DFT results

When Ge1 Hf2 S4 Se2 [Cm, #8] (ε_[010] = -0.5%, uniaxial) is calculated with rVV10 (remark: without LO-TO splitting), the highest-frequency Γ mode without LO–TO splitting is 341 cm⁻¹. When brownmillerite Sr2In2O5 [Ima2, #46] (uniaxially strained by +1.6% along [100], zero transverse strain) is calculated with DFT-PBEsol (remark: without LO-TO splitting), the highest-frequency Γ mode without LO–TO splitting is 663 cm⁻¹.